PET-MAD-S 1.6 (machine-learned potential) gives ordered Ge₀.₂₅Si₀.₇₅O₂ in No. 65 (biaxial ε∥ = +3%, (001) plane) a strain-induced change in total energy of 19.14 meV per atom and a ⟨σ∥⟩ (tension positive) of 11.56 GPa.